Calculations on zinc-blende cadmium oxide with DFT-PBEsol yield a lattice constant a of 5.048 Å. With TPSS, we obtain for MoSeTe (space group P63mc, No. 186) a calculated band gap of 0.65 eV. Calculations on TiGe2O6 (space group C2/c, No. 15) with hybrid DFT (HSE06) yield a calculated smallest direct gap of 4.982 eV. With vdW-DF-C09, we obtain for yttrium-site strontium (SrY) in lanthanum yttrium oxide (space group R32, No. 155) (on 1 of 6 sublattice sites) (remark: doubtful: the moment doesn't fit the electron count, so bands are partly filled on this k-mesh) a net spin moment of the cell of 0.770 μB and a largest spin moment on one atom of 0.104 μB.